Simulation summary

SiO₂ layer on Si(110), Si dangling bond (backed by three Si, a centre of the Pb family) near the interface, depth in Si = 0.9 Å, relative to interface 2 by TASK (remark: one site in one model; the same calculation in HSE06 failed its lab check) -> effective electron correlation energy, U_eff, of the defect in charge state 0 1.07 eV
hydroxylated m-ZrO₂(1̄11) with 4.5 bridging OH/nm², tetrakis(dimethylamido)hafnium adsorbed on a full inhibitor layer of acetylacetone (enol) (bound by Hacac + OH* → C5H7O2* + H2O; 3.0 per nm²), 1.33 nm² slab cell, gas phase at 10 Pa by transition-state theory on r2SCAN+rVV10 (remark: not checked against measurements; with estimated vibrations) -> lg θeq for molecular adsorption at 250 °C, with no reactions considered -10.2
bare NiO(100) surface, reaction Ni* + 2 Hacnac(g) → Ni vacancy holding 2 H + Ni(acnac)2(g) (acnac = 4-iminopent-2-en-2-olate) at a top Ni atom (originally bonded to 5 O), simulation cell with a 1.38 nm² cross-section parallel to the surface by r2SCAN+rVV10 (remark: this method missed its lab check on which materials etch) -> ΔE_overall per atom removed -0.36 eV
the gas-phase ion-pair formation e⁻ + Ir(SiH3)(CO)3 → Ir(CO)3⁻ + SiH3⁺ + e⁻ by ωB97M-V//ωB97X-D3(BJ) (remark: not checked against measurements) -> Eth (thermochemical, 0 K) 8.78 eV
diamond cubic Si in Fd-3m, interstitial H, charge +1, D3d symmetry, local vibrational mode: the only one, an asymmetric Si-H-Si stretch by HSE06 at r2SCAN's lattice (remark: rough, as the stretch pulls hard on its neighbours) -> vibrational wavenumber in the harmonic approximation using a cell with 64 sites and a single k point 2164 cm^-1
gaseous Cu(N(CH3)2) by ωB97X-D3(BJ) -> electric dipole magnitude 3.36 D
amorphous In-Ga-Zn oxide (In:Ga:Zn = 1:2:1), O atom (bonded to 2 In and 2 Ga; 2.92 Å from the defect) at an O vacancy holding one H (charge -1; as H on metal; the missing O was bonded to 3 Ga; nearest metals Ga at 1.4 Å, Zn at 2.0 Å, Ga at 2.3 Å, Zn at 3.0 Å and Ga at 3.2 Å) by HSE06 on r2SCAN geometries (remark: such values missed their lab check; a learned potential made the glass; metals trap two of the electrons, and in HSE06 such forms are almost never as stable as charge +1) -> ¹⁷O quadrupole coupling constant (C_Q) 2.37 MHz
Cu adatom on Cu(100), 3% biaxial compression by r2SCAN+rVV10 -> closest Cu separation at the diffusion saddle point (lowest-barrier hop) 2.29 Å, adatom z coordinate at the saddle point of the easiest hop, with the clean surface's topmost atom at z = 0 1.86 Å, QTAIM (Bader) charge at the saddle point of the lowest-barrier hop 0.02 e, adatom local spin magnetic moment, magnitude, by Hirshfeld analysis at the saddle of the minimum-barrier hop 0.00 μ_B
methylated amorphous SiO₂ with 2.8 Si-CH₃/nm² and 1.4 OH/nm² (model of SiOCH), reaction O-H* + CoCp2 → O-Co(C5H5)* + CpH (CoCp2 = bis(cyclopentadienyl)cobalt) at a full inhibitor layer of (dimethylamino)trimethylsilane (bound by SiMe3(NMe2) + H* → SiC3H9* + C2H7N; 0.7 per nm²), cell footprint 1.45 nm² by r2SCAN+rVV10 (remark: not checked against measurements; one patch of a glass that a learned potential made; the slab may have a lower form) -> ETS − E(separated reactants) 1.05 eV, activation barrier relative to the adsorbed state 1.65 eV, ΔETS = ETS(with inhibitor) − ETS(without inhibitor), best site on each surface 0.55 eV, final-state energy with products adsorbed, relative to reactants at infinite separation 0.20 eV, overall reaction energy, separated reactants to separated products 1.46 eV
orthorhombic Al4 Ba7 Ge9 in Fmm2, r²SCAN meta-GGA geometry, axes labelled b, a, c from longest to shortest by HSE06 -> average Fermi velocity 3.33 ×10⁵ m/s
adsorbed SiCl₂ on Rh(111) by detailed balance with unit sticking on r2SCAN+rVV10//rev-vdW-DF2 (remark: the same calculation in rev-vdW-DF2 missed its lab check on binding energies; the slab's lower magnetic state isn't used) -> log10 of the rate constant for desorption in s⁻¹ at 200 °C -24.8, log10 of the rate constant for desorption in s⁻¹ at 300 °C -17.6, log10 of the rate constant for desorption in s⁻¹ at 400 °C -12.5
amorphous HfO2 with 6.7 OH per nm², reaction O-H* + HfCl4 → O-HfCl3* + HCl at a full inhibitor layer of pyrrole (bound by pyrrole + OH* → C4H4N* + H2O; 3.3 per nm²), less one molecule per cell,, 1.19 nm² cell by rev-vdW-DF2//r2SCAN+rVV10 (remark: not checked against measurements; one patch of a glass that a learned potential made) -> ETS − E(separated reactants) -0.54 eV, activation barrier relative to the adsorbed state 1.32 eV, ΔETS = ETS(with inhibitor) − ETS(without inhibitor), best site on each surface 0.78 eV, final-state energy with products adsorbed, relative to reactants at infinite separation -0.73 eV, overall reaction energy, separated reactants to separated products -0.52 eV
gas-phase reaction CoHI → Co + HI by ωB97M(2)//ωB97M-V (remark: not checked against measurements; the saddle lies below the separated products; spin-orbit coupling is treated only roughly) -> Δ‡H at 298 K (one step) 205.2 kJ mol⁻¹
gas-phase electron-impact dissociative ionization e + GaClBr₂ → GaClBr⁺ + Br + 2e by PBE0-D3(BJ)//ωB97X-D3(BJ) (remark: not checked against measurements) -> Eth (thermochemical, 0 K) 11.49 eV
aqueous cleavage of the Hf-N bond of Hf(NH2)3-NHHf(NH2)3 (a cluster model of a nitrogen-rich nitride of Hf) by HCl, extra explicit H2O: 3, etchant: 1 mol/L, preassociated, pathway: metal binds incoming ligand first by PBE0-D3(BJ)/SMD//B3LYP-D4 (remark: this method missed its lab check; the change with temperature is unreliable; rough, as its top isn't a saddle; the metal has fewer neighbors than in many solids, so may react far more easily than its film; the metal may hold too few waters; ωB97M-V's barriers on metals are below measured ones; forms with a further bridge, which can be much lower, were left out) -> log10 of the per-bond transition state theory rate in s⁻¹ at 80 °C with 1 M preformed etchant complex 5.5
[NbOF₃(H₂O)₂] in water, singlet octahedral complex by ωB97M-V/SMD//B3LYP-D4 with 12 explicit outer waters -> total intrinsic atomic orbital (IAO) charge on the outer waters 0.25 e
amorphous multicomponent oxide with In, Ga and Zn cations in a mole ratio of 5:1:3, O atom (neighbours Ga at 1.90 Å (which has 4 O), Zn at 1.99 Å (4 O), Zn at 2.14 Å (3 O), In at 2.19 Å (5 O); 3.0 Å from the defect) at an O vacancy (charge +1; the missing O was bonded to 2 In and 2 Zn; nearest metals Zn at 2.0 Å, Zn at 2.0 Å, In at 2.5 Å, In at 2.7 Å and Zn at 2.8 Å) by LAK on r2SCAN geometries (remark: a learned potential made the glass; it may ionize in a larger cell; this form is never the stable one in HSE06) -> s contribution to the local spin moment in the PAW sphere 0.008 electrons, α minus β p-electron population in the atom's PAW sphere 0.040 electrons
cubic Al1 Ru1 in Pm3̄m, P_{Ru} center by r2SCAN + defect scattering theory (remark: not checked against measurements) -> specific residual resistivity (dilute limit) 9.59 μΩ cm per at.%
the aqueous reaction HF + SiH2(OH)(SiH2SiH3) → SiH2F(OH) + Si2H6, undissociated molecules at 1 mol/L in pure water, no explicit solvent by PBE0-D3(BJ)/SMD//B3LYP-D4 (remark: checked against only a few measurements; the continuum hydrates HF too weakly) -> G(products) − G(reactants) at 25 °C -125.5 kJ mol⁻¹
Si at the Cu/SiO₂ coincidence phase boundary, (111) plane of Cu against the O-terminated (0001) plane of α-quartz SiO₂, interfacial solute density of one atom per 0.66 nm², 4:1 surface cells in coincidence at 0°, SiO₂ side strained by 2.8% and 2.8% by PBEsol (remark: not checked against measurements; an idealized interface, with no sites tried inside the SiO2) -> segregation energy at the most stable site, relative to a substitutional site in bulk Cu (negative = favorable segregation) -1.54 eV
c-In₂O₃, N_{O} center, neutral charge state, 1 unpaired electron, defect concentration 1 × 10²⁰ cm⁻³ by PBEsol (partly with r2SCAN force constants) + T-matrix and Boltzmann transport (remark: the same calculation in r2SCAN missed its lab check; leaves out scattering by the defect's spin or reorientation) -> avg. phonon-defect scattering rate (ΔIFC only, f = 0.5 THz) 0.025 ns⁻¹, avg. phonon-defect scattering rate (ΔIFC only, f = 1 THz) 0.43 ns⁻¹, avg. phonon-defect scattering rate (ΔIFC only, f = 1.5 THz) 2.5 ns⁻¹, avg. phonon-defect scattering rate (ΔIFC only, f = 2 THz) 9.7 ns⁻¹, avg. phonon-defect scattering rate (ΔIFC only, f = 3 THz) 20 ns⁻¹, avg. phonon-defect scattering rate (ΔIFC only, f = 4 THz) 17 ns⁻¹
gas-phase reaction [GaEt3]2 → 2 GaEt3 by PBE0-D3(BJ) (remark: the dimer is a loose pair) -> 298 K dissociation enthalpy 25.8 kJ mol⁻¹, ΔrS(298 K, 1 bar) 193 J/(mol K)
SiMe3(NHSiMe3) adsorbed on bare β-Mo2N(001), coverage 0.69 per nm², intact by r2SCAN+rVV10 (remark: the surface is metastable, as it has a lower form; at best metastable, as a reacted form is lower in r2SCAN+rVV10) -> shortest bond from adsorbate C to surface Mo 2.67 Å, shortest bond from adsorbate N to surface Mo 2.49 Å, shortest bond from adsorbate H to surface Mo 2.12 Å, largest Δd(Si-N) on adsorption 0.064 Å, largest Δd(C-H) on adsorption 0.018 Å, largest Δd(N-H) on adsorption 0.016 Å
F⁻-mediated splitting of Si(OH)₃-OSiH₃ (SiO₂ model cluster) at its Si–O bond under aqueous conditions, 4 additional explicit water molecules, 1 M etchant, associative mechanism by ωB97M-V/C-PCM//B3LYP-D4 (remark: this method missed its lab check; the change with temperature is unreliable) -> log10 of the Eyring rate constant per bond (s⁻¹) at 80 °C and 1 M etchant 3.4
PtAl in P213, free-standing 0.98 nm thick (100) film, 8 atomic layers, both faces Al/Pt-terminated and cut 0.92 Å above the next Al/Pt layer, 300 K, current along the more conductive in-plane <100> axis by r2SCAN (remark: not checked against measurements) -> Sharvin conductance per unit width 5.30 G₀/nm, ballistic conductance normalised to cross-sectional area 0.421 ×10¹⁵ S/m², (G_bal/A)/(G_bal/A)_bulk 2.08, (σ/τ)/(σ/τ)_bulk at equal constant τ 1.95
Ru on a Ni site at the Σ9 (221)[11̄0] symmetric tilt grain boundary of CsCl-structured NiAl, solute replacing Ni at 1.3 Å from the GB plane, coverage of 1 atom per 0.74 nm² by r2SCAN (remark: not checked against measurements) -> segregation energy relative to a substitutional site in bulk NiAl (negative = favorable segregation) 0.66 eV
SiO₂ on the {0001} faces of 4H-SiC (structural model 2), C atom (bonded to 4 Si at 1.89 to 1.94 Å; 1.9 Å from the defect's centre; 1.3 Å into the 4H-SiC from the interface at the Si face (0001) of 4H-SiC) at a Si dangling bond (backed by three C) (charge 0; spin moment 1 μB; 0.8 Å into the 4H-SiC from the interface at the Si face (0001) of 4H-SiC) in a stack by HSE06 ΔSCF (remark: atoms' shifts narrowly missed their lab check; one small model of the interface; the mean of any spin-split line) -> C 1s binding energy shift with respect to the same atom without the defect 0.06 eV
Ga on free-standing graphene with an N_4 divacancy (N substituting rim carbons) by rev-vdW-DF2 on r2SCAN+rVV10 geometries (remark: the same calculation in r2SCAN+rVV10 missed its lab check) -> E_sheet + E_free atom − E_sheet+atom at the most stable site 4.79 eV, ΔE at the most stable site, relative to an adatom on the defect-free sheet -3.77 eV
amorphous multicomponent oxide with In, Ga and Zn cations in a mole ratio of 10:1:1, In atom (neighbours O at 2.01, 2.10, 2.11 and 2.20 Å; H at 1.99 Å; nearest metal In at 3.06 Å; 1.99 Å from the defect) at an O vacancy holding two H (charge +2; as one H on metal and a hydroxyl; the missing O was bonded to 4 In; nearest metals In at 2.1 Å, In at 2.2 Å, In at 2.3 Å, In at 2.3 Å and In at 3.4 Å) by HSE06 on r2SCAN geometries (remark: such values missed their lab check, which had only other elements; a learned potential made the glass) -> quadrupole coupling constant C_Q of ¹¹⁵In 221 MHz, asymmetry parameter η of the electric field gradient tensor 0.50
near-interfacial V_O defect containing 2 added H atoms, a-Al₂O₃ on a-InGa₃Zn₂O₈, 5.2 Å deep in a-Al₂O₃, measured from interface 1 by HSE06 (remark: one site in one model; a lower structure may be missing; the passivant doesn't stay bonded at the defect; not checked against measurements) -> E_bind (>0 if bound) with respect to 2 separate H_i at 4.1 Å inside a-Al₂O₃, EF at the a-InGa₃Zn₂O₈ valence-band maximum 0.04 eV, binding energy (positive if bound) relative to 2 separate atoms of interstitial H 4.1 Å into the amorphous Al₂O₃, Fermi level at mid-gap of amorphous InGa₃Zn₂O₈ 0.04 eV
CHCHCHCHCH adsorbed on N/Ti-terminated TiN(100) by rev-vdW-DF2 (remark: this method missed its lab check) -> E_f (vs. CH₄(g), H₂(g)) 7.02 eV
germanium at the Σ9 (114)[11̄0] symmetric tilt grain boundary in bcc molybdenum, on the most open Mo site of the GB, 1 solute/0.84 nm² by r2SCAN (remark: this method missed its lab check) -> segregation energy from substitutional solution in bulk molybdenum (negative when the solute is bound) -0.11 eV